Computed values

Na3Cd2IrO6 (space group C2/m, no. 12); r²SCAN; main component Vzz of the EFG tensor at Ir 14.6 ×10²¹ V/m²; EFG asymmetry parameter η at the Ir site 0.06; magnitude of CQ(Ir) 288 MHz; maximum iridium nuclear quadrupole resonance (NQR) frequency 144 MHz
KLiHgBr4 (space group P21/m, no. 11); r2SCAN+rVV10; main component Vzz of the EFG tensor at Hg -26.0 ×10²¹ V/m²; EFG asymmetry parameter η at the Hg site 0.94; magnitude of CQ(Hg) 243 MHz; maximum mercury nuclear quadrupole resonance (NQR) frequency 138 MHz
cubic Cu3TaSe4 (110) grown on cubic La2Zr2O7 (110); r2SCAN+rVV10; ideal work of separation (W_sep) 0.61 J/m²; interfacial dipole shift 2.66 eV
Ba2Sc2O5 (space group P4/mmm); r2SCAN + spin-orbit coupling; equilibrium electron-hole pair density of the undoped crystal at 900 K 1.1e+15 per cm³
AlAsS3 (space group C2/m, no. 12); HSE06 + spin-orbit coupling; intrinsic Seebeck coefficient at 900 K with DOS scattering -978 μV K⁻¹
Dy₂O₃ (dysprosium sesquioxide) (space group No. 206), germanium substitutional on dysprosium, Wyck. 8a, frac. coords. 0 0 0, most defect-favoring growth limit; r2SCAN with HSE06 band edges; ΔHf (EF = E_VBM + Eg/2) 1.36 eV
tungsten(VI) dichloride dioxide (space group Pmc21, no. 26), substitutional S impurity at the Cl site (S_{Cl}), Δμ from equilibrium with the host's decomposition products; r2SCAN+rVV10 with HSE06 band edges (remark: further charges may be stable); E_f(q = +1, EF = E_VBM) 0.02 eV
Tc3Pt (space group P63/mmc, no. 194); r²SCAN; main component Vzz of the EFG tensor at Pt -3.82 ×10²¹ V/m²; EFG asymmetry parameter η at the Pt site 0.00